crystal  space group  case  functional  remark  result
triclinic Cu13Nb9O36Ta3  P1  species: O2  DFT (r2SCAN)  -  energy to give off O2 3.08 eV per molecule; mass that the first step gives off as O2 3.5 %
monoclinic CsIn2Te4  C2/m  -  a learned potential, on slabs that it relaxed and DFT didn't  -  mean surface energy of the equilibrium shape, from slabs that a learned potential relaxed and DFT didn't 0.23 J/m²; share of the equilibrium shape on its main form of face, from slabs that a learned potential relaxed and DFT didn't 34 %; flatness of the equilibrium shape, from slabs that a learned potential relaxed and DFT didn't 1.2; elongation of the equilibrium shape, from slabs that a learned potential relaxed and DFT didn't 1.68; sphericity of the equilibrium shape, from slabs that a learned potential relaxed and DFT didn't 0.86
orthorhombic Ag5Nb8O24  P222  neutral vacancy on the O sublattice  DFT (r2SCAN)  -  change of the net moment by a vacancy -2.02 μB
NaLiSiB3  P-3m1  -  DFT (r2SCAN)  -  net magnetic moment 0.00 μB/atom
W26C27  Amm2  (010) surface  DFT (r2SCAN)  -  surface energy 3.34 J/m2
tetragonal Ge4Ta3Y2  P41212  -  DFT (r2SCAN)  -  net magnetic moment 0.00 μB/atom
rhombohedral AlAsGe14  R3m  -  DFT (r2SCAN)  -  volume 23.0 Å³/atom
cubic Ba7O24Zr8  Pm-3m  -  DFT (r2SCAN)  the magnetic order is undecided  net magnetic moment 0.05 μB/atom